Calculated properties

Task: estimate the r2SCAN+rVV10 result for a zero-bias MIM junction of FE ZrO2(001) (Pca2_1) with Ir(111) on both sides (8 cation planes thick, fcc Ir strained to fit the film, abrupt single-domain model, polarization counted from cubic fluorite) (remark: not checked against measurements; the electrode is strained by up to 6.2%).
Answer: electric field in the film perpendicular to the interfaces (positive in the polarisation direction) -0.2 MV/cm

Q: What does PBEsol on r2SCAN+rVV10 geometries give for a zero-bias MIM junction of FE Hf0.5Zr0.5O2(001) (Pca2_1) with W(110) on both sides (8 cation planes thick, ordered alloy, bcc W strained to fit the film, abrupt single-domain model, polarization counted from cubic fluorite, with 1/6 O added for each outermost cation at its top interface, polarized away from the top interface) (remark: not checked against measurements)?
A: The electric field in the film perpendicular to the interfaces (positive in the polarisation direction) is 2.4 MV/cm.

Q: What does TASK on r2SCAN+rVV10 geometries give for a shorted capacitor of tetragonal (P4mm) PbZr0.5Ti0.5O3 (001) between Ru(0001) electrodes (11 cation planes thick, ending in PbO, ordered alloy, hcp Ru strained to fit the film, single domain) (remark: not checked against measurements; an interface reacted)?
A: The electric field in the film perpendicular to the interfaces (positive in the polarisation direction) is 3.3 MV/cm.

Q: What does r2SCAN+rVV10 give for a shorted capacitor of wurtzite Al0.86Sc0.14N (0001) between Ti(0001) electrodes (8 cation planes thick, ordered alloy with zigzag chains of the rarer cation, hcp Ti strained to fit the film, single domain) (remark: not checked against measurements; an interface reacted)?
A: The electric field in the film perpendicular to the interfaces (positive in the polarisation direction) is 6.4 MV/cm.